Calculated properties

tetragonal ordered In₂.₅Ga₀.₅S₄ in I-4 | r2SCAN+SOC | mean atomic volume: 23.4 Å³/atom
orthorhombic Ti₂W₂CN in Imm2 | MACE-MPA-0 (machine-learned potential) (remark: doubtful: it relaxed to a cell whose proportions differ from the given one's by over 8%) | mean atomic volume: 12.6 Å³/atom